DFT results

## rhombohedral MgSiF6 in R-3
DFT (r2SCAN) results
elastic constant (C11): 79.8 GPa
elastic constant (C12): -25.3 GPa
elastic constant (C13): 27.4 GPa
elastic constant (C33): 121 GPa
elastic constant (C44): 62.6 GPa
elastic constant (C14): -26.1 GPa

## orthorhombic YAg4Si2 in Cmmm
DFT (r2SCAN) results
colour CIELAB (L*): 74
colour CIELAB (a*): 7
colour CIELAB (b*): 3
colour CIELAB (C*): 7

## La2Mg12Pt7 in P-6
DFT (r2SCAN) results
states at the Fermi level: 0.39 per eV per atom

## tetragonal Ni9Sn2S2 in I-4m2
DFT (r2SCAN) results
states at the Fermi level per eV per atom of its element (Ni 3d): 0.59
states at the Fermi level per eV per atom of its element (Sn 5s): 0.029
states at the Fermi level per eV per atom of its element (Sn 5p): 0.17
states at the Fermi level per eV per atom of its element (S 3p): 0.46

## rhombohedral Sr3Y3ScS8 in R-3m
DFT (r2SCAN) results
permittivity at 633 nm (ε1): 2.6
permittivity at 633 nm (ε2): 0.61

## rhombohedral BaSr2Zn2Ga2 in R-3m
r2SCAN+rVV10 results
interband ε2 (3 eV): 3.4
interband ε2 (5 eV): 4.9

## hexagonal Pd5Al in P-62m
DFT (r2SCAN) results
permittivity at 633 nm (ε1): -9.0
permittivity at 633 nm (ε2): 19

## triclinic C22H24Cd2N6O14 in P-1
r2SCAN+rVV10 shifted to the HSE06 gap results
refractive index at long wavelengths: 1.74
electronic permittivity: 3.03
refractive index at 589 nm: 1.78
birefringence at long wavelengths: 0.335
birefringence at 589 nm: 0.376
Abbe number: 23

## monoclinic PbGaTaO5 in C2/c
DFT (r2SCAN) results
mean Bader basin volume (Pb): 21.2 Å³
mean Bader basin volume (Ga): 8.9 Å³
mean Bader basin volume (Ta): 8.9 Å³
mean Bader basin volume (O): 14.4 Å³

## rhombohedral Ag2Au3F6 in R-3c
DFT (r2SCAN) results
unscreened plasma energy of free electrons: 2.53 eV
least unscreened plasma energy over polarisations: 1.73 eV
lowest plasmon: 1.26 eV
width of clear window above plasmon: 0.73 eV
sunlight absorbed by an opaque piece: 74 %
daylight through a 10 nm film: 84 %

## trigonal BaMgGa2Al2 in P-3m1
DFT (r2SCAN) results
permittivity at 633 nm (ε1): -5.8
permittivity at 633 nm (ε2): 20

## TlGeSbO6 in P-31c
DFT (r2SCAN) results
field gradient Vzz (Sb): 5.62 ×10²¹ V/m²
field gradient's asymmetry (Sb): 0.00
quadrupole coupling size (Sb): 73.8 MHz
highest NQR line (Sb): 22.1 MHz
field gradient Vzz (O): -11.4 ×10²¹ V/m²
field gradient's asymmetry (O): 0.09